CoSi2 (No. 225), Nb in an interstitial position (Nb(i)) by RPBE on r²SCAN geometries (remark: not checked against measurements) → solution energy of Nb relative to bulk Nb 0.12 eV
an extra Rh atom in amorphous Si2N2O, charge -1, Fermi level at mid-gap, mean over cells' lowest sites by HSE06 on r²SCAN geometries (remark: not checked against measurements; a learned potential made the glass) → solution energy (atomic Rh reference) -2.79 eV
an extra Sn atom in porous organosilicate glass (SiCOH) with two methyl groups to three Si, charge +1, Fermi level at mid-gap, mean over cells' lowest sites by r²SCAN+rVV10 on r²SCAN geometries (remark: not checked against measurements; the glass is a bond-switching model) → solution energy referenced to bulk Sn 2.37 eV, solution energy (atomic Sn reference) -1.02 eV
Al3Ni2 (No. 164), Zr incorporated on the Al sublattice (ZrAl), most stable of the symmetry-inequivalent sites by RPBE on r²SCAN geometries (remark: not checked against measurements) → heat of solution of zirconium (references: bulk Zr and bulk Al) 1.04 eV
added Ag atom in a-La2O3, -1 charge state, Fermi level at the middle of the gap, averaged over supercells using the most stable site in each by DFT-r2SCAN (remark: not checked against measurements; a learned potential made the glass; the glass settled further in some cells) → solution energy referenced to bulk Ag 1.69 eV, solution energy (atomic Ag reference) -1.18 eV
bond-switch-generated a-SiO2 of normal density, one Cl2 molecule, most stable location in one simulation box, center-to-nearest-atom distance in undisturbed glass: 3.1 Å, shortest contact: Cl···O 3.15 Å by rev-vdW-DF2 on r²SCAN+rVV10 geometries (remark: not checked against measurements; the glass is a bond-switching model) → binding energy of the dissolved species in the host (free gas as zero, negative if bound) -0.43 eV
interstitial Ca atom in hydrogenated amorphous silicon containing 10 at.% hydrogen, +1 charge state, Fermi level at the middle of the gap, averaged over supercells using the most stable site in each by HSE06 on r²SCAN geometries (remark: not checked against measurements; a learned potential made the glass; the glass settled further in some cells; charge or spin leaves the guest in some cells) → solution energy (atomic Ca reference) -2.91 eV
MoC (P-6m2), Pt on C's site, rich limits set by the pure elements or spontaneous vacancies, ignoring other compounds by optB86b-vdW on r²SCAN geometries (remark: not checked against measurements) → defect formation energy of dissolved Pt, Mo-rich chemical potentials, bulk Pt reference 6.48 eV, defect formation energy of dissolved Pt, C-rich chemical potentials, bulk Pt reference 6.93 eV